{"formula": "Bi2Mg4O9", "sg": "P-3c1", "xc": "a calculation of effective masses (r²SCAN on HSE06's structure, without spin-orbit coupling)", "distance from the holes' edge to the other spin's [eV]": 0.00}
{"formula": "GdBaCl5", "sg": "C2/c", "xc": "r²SCAN+rVV10", "remark": "the magnetic order is undecided", "largest atomic moment [μB]": 6.96, "magnetisation [T]": 0.46, "lead of parallel spins over the best other order [meV per magnetic atom]": 0.0}
{"formula": "ordered Hf0.25Zr0.75", "sg": "P6_3/mmc", "xc": "r2SCAN meta-GGA", "shear modulus [GPa]": 47, "Young's modulus [GPa]": 121}
{"formula": "Cu2ScSi2", "sg": "I4/mmm", "xc": "r2SCAN meta-GGA", "bulk modulus [GPa]": 132}
{"formula": "CuNa2KO2", "sg": "I4/mmm", "xc": "r2SCAN meta-GGA", "magnetic moment [μB/atom]": 0.0}
{"formula": "ordered Mg0.75Cd0.25O", "sg": "P-43m", "xc": "r²SCAN+rVV10", "density [g/cm³]": 4.05, "energy above competing phases [meV/atom]": 168, "cohesive energy [eV/atom]": 4.70}
{"formula": "SnPbTe2", "sg": "P4/mmm", "xc": "HSE06 hybrid DFT", "calculated least direct gap [eV]": 0.36, "calculated band gap with spin-orbit coupling [eV]": 0.00}
{"formula": "CdAg4Ge2S7", "sg": "Cc", "xc": "HSE06 hybrid DFT", "complexity factor of the holes in HSE06": 1.9, "hole mass in HSE06, in the lightest direction [mₑ]": 1.29, "hole mass in HSE06, in the heaviest direction [mₑ]": 7.48, "least vertical distance from the holes' band to the next, near its edge, in HSE06 [eV]": 0.02, "assured complexity factor of the holes in HSE06": 1.1, "assured density-of-states mass of the holes in HSE06 [mₑ]": 2.64}
{"formula": "In2Bi2Se5", "sg": "P-3m1", "xc": "r²SCAN+rVV10", "volume [Å³/atom]": 27}
{"formula": "SnCu2Te2S", "sg": "Imm2", "xc": "r²SCAN+rVV10", "shear modulus [GPa]": 23, "Young's modulus [GPa]": 62}
{"formula": "InSr11Ba24O36", "sg": "Pm", "xc": "r2SCAN meta-GGA", "volume [Å³/atom]": 20}
{"formula": "MnPSe3", "sg": "C2/m", "xc": "r²SCAN+rVV10", "density [g/cm³]": 4.54, "energy above competing phases [meV/atom]": -60, "cohesive energy [eV/atom]": 3.53}
{"formula": "Sc3SbSe2", "sg": "C2/c", "xc": "DFT (PBEsol)", "magnetic moment [μB/atom]": 0.0}
{"formula": "Sn2CdBeAs4", "sg": "I-42m", "xc": "r2SCAN meta-GGA", "bulk modulus [GPa]": 62}
{"formula": "Ga28Al3AsO48", "sg": "P1", "xc": "r²SCANh", "volume [Å³/atom]": 10}
{"formula": "Zn2Li3SbO6", "sg": "C2/m", "xc": "r²SCAN for the defects, against the other code's G0W0 band edges", "p-type doping limit above G0W0's valence-band top [eV]": 1.94, "n-type doping limit below G0W0's conduction-band bottom [eV]": 1.96}
{"formula": "Pb3V2O8", "sg": "R-3m", "xc": "HSE06 hybrid DFT", "calculated band gap [eV]": 4.3}
{"formula": "SrAg2GeS4", "sg": "I222", "case": "(100) surface", "xc": "r2SCAN meta-GGA", "remark": "perhaps lowered by a distortion", "surface energy [J/m2]": 0.3}
{"formula": "rocksaline MoMgN2", "case": "bands: hse06, direction: fastest, kelvin: 300, field: 100, length: 50", "xc": "ensemble Monte Carlo (on r²SCAN's valleys corrected by HSE06)", "remark": "with couplings borrowed from higher states", "drift velocity of electrons at 100 kV/cm [10⁷ cm/s]": 1.11, "mean energy of electrons at 100 kV/cm [eV]": 0.068, "mean velocity of electrons over their first 50 nm at 100 kV/cm [10⁷ cm/s]": 1.07, "electron mobility along the field by Monte Carlo [cm²/(V s)]": 280}
{"formula": "ZrNF", "sg": "Pmmn", "xc": "the study of doping limits (r²SCAN, against HSE06's band edges)", "p-type doping limit above the valence-band top [eV]": 1.39}
{"formula": "Cd7ZrSb16", "sg": "C2", "xc": "r²SCAN+rVV10", "density [g/cm³]": 6.35, "energy above competing phases [meV/atom]": 121, "cohesive energy [eV/atom]": 2.49, "states at Fermi level [per eV per atom]": 0.14}
{"formula": "margarosanite (PbCa2Si3O9)", "xc": "r2SCAN meta-GGA", "depth of the self-trapped hole's level [eV]": 2.27, "hole self-trapping energy [eV]": 0.839}
{"formula": "Bi2Sb2S3", "sg": "R-3m", "xc": "HSE06 hybrid DFT", "remark": "without spin-orbit coupling", "calculated band gap [eV]": 0.0}
{"formula": "Sn3In8ReMg4As16", "sg": "I-4m2", "xc": "r²SCAN+rVV10", "density [g/cm³]": 5.23, "energy above competing phases [meV/atom]": 83, "cohesive energy [eV/atom]": 3.29}